{"compound": "trigonal La2O2(CN2)", "space_group": "P-3m1", "system": "(10-11) facet", "method": "r2SCAN+rVV10", "semilocal ionisation energy [eV]": 5.42, "semilocal electron affinity [eV]": 1.36}
{"compound": "orthorhombic Rb4BaLa2ThO8(001) surface", "space_group": "Cmce", "method": "r2SCAN", "semilocal ionisation energy [eV]": 1.48, "semilocal electron affinity [eV]": -2.27}
{"compound": "rhombohedral Zn2Ni(BF4)2F6(0001) surface", "space_group": "R-3", "method": "r2SCAN+rVV10", "semilocal ionisation energy [eV]": 11.14, "semilocal electron affinity [eV]": 9.17}
{"compound": "HgFe2O4", "space_group": "Fd-3m", "system": "(111) surface", "method": "r2SCAN+rVV10", "remark": "a learned potential puts a cut that couldn't be used 0.24 J/m² lower", "semilocal ionisation energy [eV]": 5.43, "semilocal electron affinity [eV]": 4.52}
{"compound": "orthorhombic lutetium yttrium scandium carbide Lu2YScC3(100) surface", "space_group": "P2221", "method": "r2SCAN+rVV10", "semilocal ionisation energy [eV]": 3.26, "semilocal electron affinity [eV]": 2.57}
{"compound": "Ca3SiO5", "space_group": "P4/ncc", "system": "(100) surface", "method": "r2SCAN", "remark": "about 2.0 eV more on a face of like energy", "semilocal ionisation energy [eV]": 4.32, "semilocal electron affinity [eV]": -0.41}
{"compound": "monoclinic radium zinc oxide RaZn3O4(111) surface", "space_group": "P2/c", "method": "r2SCAN+rVV10", "semilocal ionisation energy [eV]": 4.74, "semilocal electron affinity [eV]": 2.88}
{"compound": "rhombohedral thallium copper zinc sulfide TlCuZn12S14(3-2-18) surface", "space_group": "R3", "system": "against: water", "method": "r2SCAN", "semilocal ionisation energy [eV]": 5.49, "semilocal electron affinity [eV]": 4.56}
{"compound": "Cd2SbBr2", "space_group": "P21/c", "system": "(011) surface, against: TiO2", "method": "r2SCAN+rVV10", "semilocal ionisation energy [eV]": 5.11, "semilocal electron affinity [eV]": 3.97}
{"compound": "monoclinic CaAlGeN3(101) surface", "space_group": "P21", "method": "r2SCAN+rVV10", "semilocal ionisation energy [eV]": 5.35, "semilocal electron affinity [eV]": 1.52}
{"compound": "monoclinic chromium titanium oxide Cr2TiO8(001) surface", "space_group": "C2/m", "method": "r2SCAN+rVV10", "semilocal ionisation energy [eV]": 8.76, "semilocal electron affinity [eV]": 6.96}
{"compound": "triclinic magnesium molybdenum fluoride MgMo3F20(021) surface", "space_group": "P-1", "method": "r2SCAN+U+rVV10", "remark": "about 0.8 eV more on a face of like energy", "semilocal ionisation energy [eV]": 9.66, "semilocal electron affinity [eV]": 7.09}
{"compound": "triclinic Bi5Mo2O11Cl5(001) surface", "space_group": "P-1", "method": "r2SCAN+rVV10", "remark": "from the mean of two faces 0.3 eV apart", "semilocal ionisation energy [eV]": 8.62, "semilocal electron affinity [eV]": 6.56}
{"compound": "orthorhombic cesium copper beryllium telluride CsCuBeTe2(112) surface", "space_group": "Pbcm", "method": "r2SCAN+rVV10", "remark": "about 0.4 eV more on a face of like energy", "semilocal ionisation energy [eV]": 4.07, "semilocal electron affinity [eV]": 2.35}
{"compound": "BaSn2O5", "space_group": "C2/c", "system": "(100) surface", "method": "r2SCAN", "semilocal ionisation energy [eV]": 3.93, "semilocal electron affinity [eV]": 1.71}
{"compound": "orthorhombic ordered Sn0.75Ge0.25Se(001) surface", "space_group": "Pmc21", "system": "against: TiO2", "method": "r2SCAN+rVV10", "remark": "from the mean of two unlike faces", "semilocal ionisation energy [eV]": 4.70, "semilocal electron affinity [eV]": 3.75}